DFT results

Within DFT (r2SCAN), interstitial O near the interface of HfO$_2$/SiO$_2$ on Si(110) (1.6 Å into the amorphous HfO2 from interface 3, the second interface of SiO2 with HfO2, bonded to 2 Hf + 1 O at charge 0, bonded to 3 Hf at charge -2) (remark: one site in one model; one charge is only metastable; the defect moves or rebonds away from this site; the same calculation in HSE06 missed its lab check) is found to have a (0/-2) charge transition level above the Si VBM of -0.87 eV.
interstitial Si near the interface of Si4O5N2 on Si(001) (in a-Si$_4$O$_5$N$_2$, 0.3 Å from interface 1, nearest neighbours 1 N + 3 Si (q = +2) and 1 O + 2 Si (q = -2)) was studied in hybrid DFT (HSE06) (remark: one site in one model; a metastable level; includes a wider rearrangement of the stack; the defect moves or rebonds away from this site; not converged with the cell's size; this method missed its lab check), where its (+2/+1) charge transition level above the Si VBM equals 0.28 eV, its trap level depth E$_c$ − E$_t$ for the +2/+1 transition, relative to E$_c$ of silicon equals 0.85 eV, its (+2/+1) charge transition level above the VBM of amorphous Si$_4$O$_5$N$_2$ equals 2.76 eV and its thermodynamic transition level (+2/+1), energy below the conduction band minimum of amorphous Si$_4$O$_5$N$_2$ equals 3.24 eV.
Within HISS, interstitial H near the SiO$_2$/Si(001) interface (1.2 Å into the Si from interface 1, bonded to 2 Si at charge +1, bonded to 1 Si at charge -1) (remark: one site in one model; a metastable level in HSE06; the same calculation in HSE06 missed its lab check) is found to have a (+1/0) charge transition level above the Si VBM of 0.94 eV and a (0/-1) charge transition level above the Si VBM of 0.98 eV.
Within DFT (r2SCAN), a vacant Si site near the boundary between HfO$_2$ and a Si(001) substrate (depth 3.1 Å in the Si, upper (001) face against HfO$_2$, interface 1) (remark: one site in one model; one charge is only metastable; the same calculation in HSE06 missed its lab check) is found to have a (-1/-2) charge transition level above the Si VBM of 0.78 eV.
V_N + O near the Si$_3$N$_4$/Si(001) interface (2.1 Å deep in a-Si$_3$N$_4$, measured from interface 1) was studied in hybrid DFT (HSE06) (remark: one site in one model; one charge is only metastable; includes a wider rearrangement of the stack; the defect moves or rebonds away from this site; this method missed its lab check), where its (0/-1) charge transition level above the Si VBM equals -0.54 eV.